DFT results

According to optB88-vdW//rev-vdW-DF2, the reaction CH2C(O)O* + O* → CHC(O)O* + OH* on Ir(100) (remark: the same calculation in rev-vdW-DF2 missed its lab check) has a barrier height from the separately adsorbed reactants of 1.24 eV.